Formula & Symmetry & Method & Absorption of a small sphere in water (400 to 700 nm) [μm²/μm³] & Absorption of a small sphere in water (700 to 1350 nm) [μm²/μm³] \\
\hline
Pd2BiTe & Pbcm & r2SCAN & 23 & 3.0 \\
AlCo3Y2 & P6_3/mmc, no. 194 & r2SCAN & 15 & 4.5 \\
La4SiAsTe2 & P2/m, no. 10 & r2SCAN+rVV10 & 11 & 6.0 \\
Ir3CaGe7 & R-3c, no. 167 & r2SCAN & 8.6 & 3.5 \\
Ni3Sb2 & Ibam & r2SCAN & 15 & 4.1 \\
InRhZr6 & R-3, no. 148 & r2SCAN & 15 & 4.0 \\
SrCu2GaAl & P4/nmm & r2SCAN & 30 & 3.6 \\
CuRhNiTa & I-4m2, no. 119 & r2SCAN & 10 & 3.9 \\
CaHfBi & P4/nmm & r2SCAN+rVV10 & 13 & 4.0 \\
Ir3RuCa2Si4 & P-4m2, no. 115 & r2SCAN & 19 & 6.2 \\
PdRuZr4 & Cmmm, no. 65 & r2SCAN & 12 & 4.4 \\
NiZrHfSi2 & C2/m, no. 12 & r2SCAN & 13 & 5.2 \\